formula & symmetry & system & method & remark & calculated E$_g$(surface) [eV] \\
\hline
SnGeTe2 & R-3m & (10-14) surface, ending in SnGeTe2 over SnGeTe2 & r2SCAN+rVV10 & - & 0.18 \\
BaNi$_2$As$_2$O$_8$(0001) & R$\bar{3}$, rhombohedral & outermost layer a half-occupied layer of Ba, subsurface O & r2SCAN+U & - & 3.79 \\
NiNaK$_2$F$_6$(101) & I4/mmm, tetragonal & outermost layer a half-occupied layer of Na, subsurface K & r2SCAN+U & - & 0.99 \\
WSeS(0001) & P$\bar{3}$m1, trigonal & outermost layer S, subsurface W, S and Se & r2SCAN+rVV10 & - & 0.85 \\
CuSrSF(100) & P4/nmm, tetragonal & outermost layer CuSrSF, subsurface CuSrSF & r²SCAN & - & 1.85 \\
PrSiP$_3$(110) & Pna2$_1$, orthorhombic & outermost layer a half-occupied layer of P, subsurface SiP, Pr, Pr, P, SiP (out of SiP$_2$) and P & r²SCAN & 4f levels left out & 0.49 \\
calcium ferrite-type CaAl2O4 & Pnma & (101) surface, ending in O (out of AlO) over half a plane of O, Al (out of AlO) and Ca & r²SCAN & - & 3.51 \\
NbCrBa$_2$O$_6$(10$\bar{1}$0) & P6$_3$/mmc, hexagonal & outermost layer 2 O, subsurface a half-occupied layer of Ba$_2$Cr$_4$O$_2$ and 4 O & r2SCAN+U & - & 1.49 \\
Mo$_2$RuS$_4$(010) & P$\bar{1}$, triclinic & outermost layer S, subsurface MoS & r²SCAN & - & 0.68 \\
CsAgF3 & I4/mcm & (100) surface, ending in F over CsAgF & r²SCAN & - & 0.22 \\
C$_8$H$_7$CoN$_3$O$_2$S$_2$(011) & P$\bar{1}$, triclinic & outermost layer S, subsurface C & r2SCAN+rVV10 & - & 1.30 \\
K2OsCOBr5 & Pnma & (001) surface, ending in O over Br, C, Br, Br and 2 K & r2SCAN+rVV10 & - & 0.83 \\
In$_3$BiS$_6$(10$\bar{1}$) & P2$_1$/m, monoclinic & outermost layer S, subsurface In and S & r2SCAN+rVV10 & - & 1.52 \\
Ca$_3$SiN$_3$F(021) & C2/c, monoclinic & outermost layer a half-occupied layer of Ca$_2$N$_2$, subsurface Ca & r²SCAN & - & 1.50 \\
AlZnON(120) & Pca2$_1$, orthorhombic & outermost layer AlZnON, subsurface AlZnON & r²SCAN & - & 2.06 \\
Zr$_7$Sr$_2$O$_{16}$(01$\bar{1}$2) & R$\bar{3}$, rhombohedral & outermost layer a half-occupied layer of ZrO$_2$, subsurface O & r²SCAN & - & 4.13 \\
Cu$_3$Tb$_3$Sb$_4$(110) & I$\bar{4}$3d, cubic & outermost layer a half-occupied layer of Sb, subsurface TbCu & r²SCAN & 4f levels left out & 0.24 \\
UH12C8O6 & P-1 & (001) surface plane, outermost layer half a plane of U, subsurface O & r2SCAN+rVV10 & - & 1.83 \\
AgAsSe2 & R-3m & (11-20) surface, ending in AgAsSe2 over AgAsSe2 & r²SCAN & - & 0.11 \\
SrO$_2$H$_2$(100) & Pnma, orthorhombic & outermost layer H, subsurface H and O & r²SCAN & - & 4.40 \\
MnSiO3 & Pbcn & (110) surface, ending in O over Mn & r2SCAN+U & - & 2.96 \\
double perovskite WMgSr$_2$O$_6$(100) & I4/m, tetragonal & outermost layer O, subsurface O & r²SCAN & - & 2.93 \\
IrCuSiS$_4$(011) & Imma, orthorhombic & outermost layer a half-occupied layer of Ir, subsurface Cu & r²SCAN & - & 0.21 \\
Ba$_2$SiP$_2$(011) & P2$_1$/c, monoclinic & outermost layer Ba, subsurface BaP & r2SCAN+rVV10 & - & 0.53 \\
Hg$_2$MgS$_3$(100) & Cmc2$_1$, orthorhombic & outermost layer HgS, subsurface MgS & r2SCAN+rVV10 & - & 1.13 \\
Mg2Ta2O7 & P-1 & (001) surface, ending in O over O and Ta & r²SCAN & - & 3.99 \\
mullite-type Ga$_4$Bi$_2$O$_9$(100) & - & outermost layer Bi, subsurface GaO & r²SCAN & - & 2.84 \\
Ti$_2$Ag$_2$P$_2$S$_{11}$(001) & Pnma, orthorhombic & outermost layer 3 S, subsurface 2 Ti & r2SCAN+rVV10 & - & 0.80 \\
Zn$_2$CdSe$_3$(010) & Cc, monoclinic & outermost layer CdZnSe, subsurface Se & r2SCAN+rVV10 & - & 1.51 \\
Bi3AlO6 & Cmc21 & (130) surface plane, outermost layer O, subsurface Bi & r²SCAN & - & 3.05 \\
columbite Nb$_2$NiO$_6$(010) & - & outermost layer 6 O, subsurface Ni & r2SCAN+U & - & 3.01 \\
AgC$_2$N$_3$(010) & Pnma, orthorhombic & outermost layer AgC$_2$N$_3$, subsurface AgC$_2$N$_3$ & r2SCAN+rVV10 & - & 3.66 \\